optB86b-vdW predicts that SnHgF<sub>8</sub> (space group #2) has a net magnetic moment μ of 0.00 μB per atom. r2SCAN meta-GGA predicts that CsSbTeO<sub>6</sub> (space group #74) has a ΔE<sub>f</sub> of -1.53 eV atom⁻¹. PBEsol+DMFT at 600 K with a fixed double counting gives FeCrZr<sub>2</sub>Ge<sub>2</sub> (space group #11) (double counting: fixed, kelvin: 600) a spectral weight on magnetic ions normalised to the total at the poorer edge of the DMFT energy gap, assigned 0 if there is no gap or a broad band sets it of 0.0 %. r2SCAN meta-GGA gives Ga<sub>3</sub>VZr<sub>2</sub> (space group #194) an atomic volume of 17.3 Å³ per atom. HSE06 hybrid DFT gives Cu<sub>2</sub>SO<sub>4</sub> (space group #70) a calculated energy gap of 3.07 eV. r²SCAN+rVV10 gives BaThP<sub>2</sub>O<sub>8</sub> (space group #15) an atomic volume of 13.3 Å³ per atom. DFT (PBE) gives Ga<sub>5</sub>Nb (space group #123) a volumetric mass density of 7.03 g/cm3, an E<sub>hull</sub> (compound itself excluded from the hull) of 69 meV atom⁻¹, a cohesion energy of 3.48 eV atom⁻¹ and an electronic DOS g(E<sub>F</sub>) of 0.43 per eV per atom. DFT (PBEsol) predicts that Cu2V2O7 (space group C2/m) has a net magnetic moment μ of 0.00 μB per atom. r2SCAN meta-GGA predicts that Y4CF6 (space group P42/nmc) has a volumetric mass density of 4.78 g/cm3 and a cohesion energy of 5.95 eV atom⁻¹. r²SCAN+rVV10 gives Eu<sub>3</sub>P<sub>2</sub>O<sub>8</sub> (space group #147) (remark: the magnetic order is undecided) a max. atomic moment of 6.74 μ_B, a saturation magnetization of 1.15 T and an E(lowest non-FM order) − E(FM) of 0.0 meV per magnetic atom. r²SCAN+rVV10 predicts that NaKS (space group #215) has an atomic volume of 27.8 Å³ per atom. r2SCAN meta-GGA gives MgO<sub>4</sub>H<sub>2</sub> (space group #14) a volumetric mass density of 2.74 g/cm3, an E<sub>hull</sub> (compound itself excluded from the hull) of 291 meV atom⁻¹ and a cohesion energy of 3.59 eV atom⁻¹.